tetragonal lanthanum nickel copper silicide (LaNiCuSi2) [P4/nmm], (100) surface, 4.1 Å slab; DFT-PBEsol; density of states within about 0.2 eV of the Fermi energy: 0.422 states/eV per atom
orthorhombic rubidium manganese sulfide (Rb2Mn3S4) [Ibam], neutral S vacancy (VS), periodic cell with 36 atoms; DFT-PBEsol (remark: not the ground state; doubtful: it relaxed to a cell whose proportions differ from the given one's by over 8%); net spin magnetisation per cell: 58 μ_B; largest local magnetic moment (spin contribution): 4.194 μ_B
HfZrAsP [R3m], (11-20) surface, 7.3 Å film; DFT (r2SCAN); surface energy per unit area: 1.81 J m⁻²
rhombohedral zirconium nitride (Zr3N2) [R3m], (11-20) surface, 9.6 Å slab; HISS (remark: doubtful: it includes the strain energy of another functional's geometry); surface energy per unit area: 2.27 J m⁻²
monoclinic La4Zr3ScBi2Sb2 [C2]; hybrid DFT (HSE06) (remark: doubtful: the cell and its end members may not have kept one structure); mixing energy relative to La2Sc2BiSb and La2Zr2BiSb in the I4mm structure: 15.89 meV per atom
La2Rh4GaAs3 [C222], Ni substituting for Rh (site 2 of 3), 1 in 12; HISS; density of states within about 0.4 eV of the Fermi energy: 0.401 states/eV per atom
(100)-oriented tetragonal SrAc2S2H4 surface [I4/mmm], 8.3 Å slab; hybrid DFT (HSE06); calculated band-gap energy: 2.42 eV
monoclinic Pb3S2Se [Cm], neutral Se vacancy (VSe) (site 2 of 2), 36-site supercell, all Δμ = 0 relative to the elemental phases; DFT-PBEsol (remark: doubtful); formation energy: 1.64 eV
tetragonal Nb-Cr-Mn compound Nb2CrMn [P4/mmm], neutral Nb vacancy (VNb), 32-site supercell, all Δμ = 0 relative to the elemental phases; hybrid DFT (HSE06) (remark: doubtful: it includes the strain energy of another functional's geometry); formation energy: 6.08 eV
La2PdZn [P21/m], Mg substituting for Zn, 1 in 8; optB88-vdW (remark: doubtful: it includes the strain energy of another functional's geometry); substitution energy E_sub: 0.80 eV
tetragonal calcium silicide (CaSi2) [I4_1/amd]; MS-PBEl; density of states within about 0.4 eV of the Fermi energy: 0.267 states/eV per atom
tetragonal Ti-Co-Ni-Zn compound TiCoNiZn [I-4m2], Mn atom occupying a Co lattice site (MnCo), 1 out of 8; DFT (r2SCAN); unit-cell parameter a: 3.947 Å; unit cell dimension c: 6.205 Å; ⟨d⟩ from the doped site to its 12 NNs: 2.609 Å; change in cell volume per atom: 0.306 %
CsLiI2 [Immm], (100) surface, 11.7 Å film; hybrid DFT (HSE06); calculated Eg (direct): 4.588 eV
orthorhombic zirconium titanium nitride (Zr2Ti3N5) [Immm], (010) surface, 8.8 Å slab; HISS (remark: doubtful: it includes the strain energy of another functional's geometry); surface energy per unit area: 1.56 J m⁻²
BaScP [P4/nmm], (100) surface, 10.5 Å film; DFT (r2SCAN); work function φ: 2.92 eV
KNaHg2Br6 [R-3], (11-20) surface, 14.2 Å film; hybrid DFT (HSE06) (remark: doubtful: the cells may differ in a second way, such as a distortion that only some of them made, so their differences needn't come from the stated change); surface energy per unit area: 0.00 J m⁻²